Calculated properties

| crystal | space group | functional | D(E) averaged from about 0.2 eV below to about 0.2 eV above E_F [states/eV per atom] |
|---|---|---|---|
| Sr2CuNi2 | Immm | BEEF-vdW | 0.479 |